According to ωB97X-D3(BJ), gaseous Mo(iPrCp)2H2⁺ (doublet, cation of: dihydridobis(isopropylcyclopentadienyl)molybdenum) has a Hirshfeld spin population on each lone H on the central Mo of 0.01.